crystal	space group	case	method	remark	volume per atom [Å³ per atom]
ordered Cd₀.₃₇₅Mg₀.₆₂₅S₀.₅Se₀.₅	P3m1	-	MACE-MPA-0 (machine-learned potential)	-	26
Al₈Cu₄Zr	I4/mmm	-	r²SCAN	-	14
Cu₄PtRh₃	P2/m	at p = 12 GPa	r²SCAN	-	12
C₂N₂	Pbca	-1% isotropic strain within the (001) plane	HSE06+D3	-	17
In₄HgSb₄Te	R3m	-	r²SCAN	-	35
HfSe₂	R3̄m	-	r2SCAN+D3(BJ)	-	26
Cu₂RuAl₂	I4/mmm	-	r²SCAN	-	13
Ga₂Cd	I4/mmm	-	HSE	doubtful: it relaxed to a cell whose proportions differ from the given one's by over 8%	20
CoSr₂Ge	R3m	-	PBEsol+SOC	-	30
SrMgYTaO6	F-43m	-	SevenNet-l3i5 (machine-learned potential)	-	13
Ag4In3	I4/mmm	-	MACE-MPA-0 (machine-learned potential)	-	21
NiCo₅	Cmmm	under uniaxial strain of +1.6% in the [100] direction	r²SCAN	-	11
ordered Ta₀.₅Nb₀.₅W₀.₅Mo₀.₅	P4₂22	-	PET-OMat-S (machine-learned potential)	-	17
HfLi₂K₂S₄	C2/m	-	GGA-PBEsol	-	21
Sn₄AgAu₃	R3	-	SevenNet-l3i5 (machine-learned potential)	-	23
AlGa₄CuTe₈	P4̄2m	under uniaxial strain of +1.5% in the [001] direction	PET-OMat-S (machine-learned potential)	-	31